Simulation summary

| crystal | symmetry | system | functional | remark | result |
|---|---|---|---|---|---|
| rutile TiO2 | - | palladium on the titanium site, charge -2, spin 1, about D2h symmetry, nucleus: Ti with 6 O at 1.86 to 2.01 Å, 2.93 Å from the atom with the most spin, mean of 2 alike | HSE06 | hardly checked against measurements for such a metal; much of the isotropic part may be the PAW potential's error; the orbital term is left out, and may be large | isotropic part of the ⁴⁷Ti hyperfine tensor 0.51 MHz |
| tetragonal SrTiO3 | No. 140 | osmium on the titanium site, charge +2, spin 1, about C1 symmetry, nucleus: Ti with 6 O at 1.88 to 2.01 Å, 3.94 Å from the atom with the most spin | PBEsol on HSE06 geometries | hardly checked against measurements for such a metal; some of the distortion may be the host's own | isotropic part of the ⁴⁷Ti hyperfine tensor 1.04 MHz; dipolar hyperfine constant T for ⁴⁷Ti (A∥ = a_iso + 2T) -0.12 MHz |